Q: What does CCSD(T)//PBE0-D3(BJ) give for the gas-phase reaction cyclo[CH2CH2CH2CH2CH2CH2CH2CH2] → cyclo[CH2CH2CH2CH2CH2CH2CHCH] + H2 (remark: not checked against measurements)?
A: The molar reaction enthalpy at 298 K is 117.5 kJ mol⁻¹.

Task: estimate the r2SCAN-D4//ωB97X-D3(BJ) result for the insertion reaction RhCl3 + SiH2 → Rh(SiH2Cl)Cl2 in the gas phase (remark: the same calculation in ωB97M-V missed its lab check on transition metals' reaction enthalpies; a ground state's spin is unsure).
Answer: ΔH of reaction at 298 K -423.9 kJ mol⁻¹

Q: What does PBE0-D3(BJ) give for the gas-phase reaction SiCl3OCH3 → SiCl3OCH2 + H (remark: not checked against measurements)?
A: The molar reaction enthalpy at 298 K is 397.3 kJ mol⁻¹ and the entropy change on reaction at a temperature of 298 K and a pressure of 1 bar is 128 J/(mol K).

Task: estimate the r2SCAN-D4//ωB97X-D3(BJ) result for the gas-phase oxygen transfer Ir(EtCp) + N2O → IrO(EtCp) + N2 (remark: the same calculation in ωB97M-V missed its lab check on transition metals' reaction enthalpies; strong spin-orbit coupling is left out).
Answer: ΔH of reaction at 298 K -463.4 kJ mol⁻¹

Q: What does PBE0-D3(BJ) give for the gas-phase reaction PH2(NHtBu) → PH2(NH2) + Me2C=CH2 (remark: not checked against measurements)?
A: The enthalpy change of the reaction at 298 K is 77.4 kJ mol⁻¹ and the reaction entropy at a temperature of 298 K and a pressure of 1 bar is 179 J/(mol K).

Task: estimate the r2SCAN-D4//PBE0-D3(BJ) result for the gas-phase reaction SnH3(NMe2) → SnH2 + HNMe2 (remark: not checked against measurements).
Answer: enthalpy change of the reaction at 298 K 73.8 kJ mol⁻¹

Q: What does PW6B95-D3(BJ)//ωB97X-D3(BJ) give for the gas-phase reaction WOCl4 + HCOOH → WO(HCOO)Cl3 + HCl (remark: the same calculation in ωB97M-V missed its lab check on transition metals' reaction enthalpies)?
A: The ΔH of reaction at 298 K is -2.3 kJ mol⁻¹.

Task: estimate the PBE0-D3(BJ) result for the gas-phase reaction SiH3CH2CHCH2 → CH2CCH2 + SiH4 (remark: not checked against measurements).
Answer: molar reaction enthalpy at 298 K 164.9 kJ mol⁻¹ and entropy change on reaction at a temperature of 298 K and a pressure of 1 bar 124 J/(mol K)